- Nb3Se4 (P63/m), face: (1 0 1): r²SCAN area fraction of {101} facets in the Wulff shape 2 %